Calculated properties

With r2SCAN+rVV10, we obtain for CrPd<sub>2</sub>O<sub>6</sub> (#12) (spins antiparallel between neighbouring (010) planes) an atomic volume of 11.1 Å³/atom.

With HSE06 hybrid DFT, we obtain for MgZr<sub>4</sub>N<sub>5</sub> (#71) (-1.5% (001) biaxial strain) an atomic volume of 11.4 Å³/atom.